First-principles data

| formula | space group | case | method | result |
|---|---|---|---|---|
| Ba2SrMn3O7 | Pmmm | - | r2SCAN | magnetic moment 0.98 μB/atom |
| In2Al4N5P | P3m1, #156 | under biaxial strain of +0.5% in the (0001) plane | PBEsol | cell length a 3.369 Å; c 16.53 Å; crystal density 4.481 g cm⁻³; average nearest-neighbour interatomic distance 1.958 Å; minimum distance from Al to its nearest neighbors 1.867 Å; maximum distance from Al to its first-shell neighbors 2.017 Å |
| InAl5N6 | P3m1, #156 | under biaxial strain of -2.4% in the (0001) plane | HSE06@PBE | calculated energy gap 2.53 eV |
| ZrMoCS | P-6m2, #187 | - | PBEsol | cell length a 3.348 Å; c 22.90 Å; crystal density 6.909 g cm⁻³; average nearest-neighbour interatomic distance 2.320 Å; minimum distance from C to its nearest neighbors 2.141 Å; maximum distance from C to its first-shell neighbors 2.302 Å |